| crystal | space group | system | method | remark | result |
|---|---|---|---|---|---|
| MoTaSe2Te2 | P3m1, #156 | substitutional Br on the Te site (Br_{Te}) (site 1 of 4), on 1 of 12 sublattice sites | rVV10 | doubtful | net spin moment of the cell 0.585 μB; largest spin moment on one atom 0.110 μB |
| Fr2PoCl4Br2 | I4/mmm, #139 | neutral Br vacancy defect (Vac_{Br}), 36-site supercell | DFT (PBEsol) | - | net spin moment of the cell 0.998 μB; largest spin moment on one atom 0.307 μB |
| scheelite-type VYO4 | - | substitutional Li on the vanadium site (Li_{V}), on 1 of 8 sublattice sites | r2SCAN meta-GGA | - | net spin moment of the cell 4 μB; largest spin moment on one atom 0.777 μB |
| Ru2Rh3CoAl6 intermetallic | I4/mmm, #139 | neutral Ru-on-Al antisite defect (Ru_{Al}) (next to 2 Co, 4 Rh and 2 Ru), 24-site supercell | DFT (PBEsol) | doubtful | net spin moment of the cell 2.471 μB |
| InAl4BAs6 | P3m1 | Ti substituting for In, 1 in 4 | PBE0-1/3 | doubtful: the k-mesh, or the interpolation on it, may be too coarse | net spin moment of the cell 0.500 μB; largest spin moment on one atom 0.542 μB |
| RbCl | R3m | S substituting for Cl (site 2 of 2), 25% S | r2SCAN meta-GGA | - | net spin moment of the cell 1 μB |
| scandium bismuth indium oxide ScBi2InO6 | R3, #146 | substitutional Cd on the Sc site (Cd_{Sc}), 25% Cd doping | TASK | - | net spin moment of the cell 1 μB; largest spin moment on one atom 0.183 μB |
| orthorhombic MgSiN2 | - | substitutional Sb on the Mg site (Sb_{Mg}), 12.5% Sb doping | optB86b-vdW | - | net spin moment of the cell 0.999 μB; largest spin moment on one atom 0.278 μB |
| BaFe2F8 | C2 | O substituting for F (site 2 of 4), 1 in 24 | r2SCAN+rVV10 | - | net spin moment of the cell 1 μB; largest spin moment on one atom 4.112 μB |
| ReK3C4N4O2 | P-1, #2 | neutral O vacancy defect (Vac_{O}), 28-site supercell | r2SCAN+rVV10 | - | net spin moment of the cell 2 μB |
| spinel Ni2GeO4 | - | substitutional H on the O site (H_{O}), on 1 of 16 sublattice sites | r2SCAN+rVV10 | - | net spin moment of the cell 15 μB; largest spin moment on one atom 1.681 μB |
| Zn5S3Te2 | R3m, #160 | substitutional P on the S site (P_{S}) (site 3 of 3), on 1 of 12 sublattice sites | r2SCAN meta-GGA | doubtful: the moment doesn't fit the electron count, so bands are partly filled on this k-mesh | net spin moment of the cell 0.555 μB; largest spin moment on one atom 0.056 μB |
| BS2 | P21/c, #14 | substitutional C on the B site (C_{B}) (site 2 of 2), on 1 of 8 sublattice sites | r2SCAN+D3(BJ) | - | net spin moment of the cell 1 μB; largest spin moment on one atom 0.233 μB |
| barium lanthanum ruthenium oxide Ba2LaRuO6 | R-3, #148 | substitutional Pb on the Ru site (Pb_{Ru}), on 1 of 4 sublattice sites | MGGAC | not the ground state | net spin moment of the cell 8.001 μB; largest spin moment on one atom 2.044 μB |
| SrKBrI2 | Cmcm, #63 | substitutional S on the Br site (S_{Br}), 16.7% S doping | r2SCAN+rVV10 | - | net spin moment of the cell 1 μB; largest spin moment on one atom 0.785 μB |
| magnesium cadmium zinc telluride MgCd2ZnTe4 | Pm, #6 | substitutional Sb on the Zn site (Sb_{Zn}), on 1 of 4 sublattice sites | DFT (PBEsol) | doubtful | net spin moment of the cell 0.157 μB; largest spin moment on one atom 0.043 μB |